Calculated properties

Ti2IrGe2 (100) surface (space group P4/mnc, tetragonal), 9.6 Å thick layer by HSE03 => work function 3.97 eV
MgZrAg (space group P4/nmm), (101) surface, 12.6 Å film by optB88-vdW => work function 3.06 eV
Ca3Al2Si2 (010) surface (space group Immm, orthorhombic), 11.1 Å thick layer by HSE12 => work function 3.42 eV
TiIrZnGa (110) surface (space group F-43m, cubic), 8.6 Å thick layer by HISS+SOC => work function 4.63 eV
CaAu2In (10-10) surface (space group P6_3/mmc, hexagonal), 12.2 Å thick layer by r2SCAN+SOC => work function 3.53 eV
HfTaVC2 (11-20) surface (space group R3m, rhombohedral), 4.7 Å thick layer by r²SCAN => work function 3.33 eV
Ti2Ag5 (110) surface (space group I4/mmm, tetragonal), 4.1 Å thick layer by WC => work function 3.98 eV
ordered W0.625Mo0.375 (10-10) surface (space group R32, rhombohedral), 8.2 Å thick layer by r²SCAN => work function 4.43 eV
RuZn2Si, (10-10) film, about 10 Å thick (on the ordered crystal's own axes), with Co for the outermost Ru by HSE06 => work function 4.26 eV
YMn2Ga4 (101) surface (space group I4/mmm, tetragonal), 8.0 Å thick layer by r2SCAN+rVV10 => work function 4.60 eV
epsilon-Ag3Sn (100) surface, 4.8 Å thick layer by r²SCAN (remark: doubtful) => work function 4.44 eV
CaIrGaAl (001) surface (space group C2/m, monoclinic), 21.3 Å thick layer by OFR2 => work function 3.90 eV
CuAl8, (100) film, about 8 Å thick ({110} on the underlying cubic axes), with Co for the outermost Al by HSE06 (remark: doubtful) => work function 4.29 eV
LaCuIn2 (100) surface (space group Cmcm, orthorhombic), 9.0 Å thick layer by HSE06 => work function 3.51 eV
YScAs (101) surface (space group P4/nmm, tetragonal), 10.8 Å thick layer by r2SCAN+SOC => work function 2.85 eV
Fe3Al, (10-10) film, about 9 Å thick ({10-10} on the underlying hexagonal axes) by LDA => work function 4.84 eV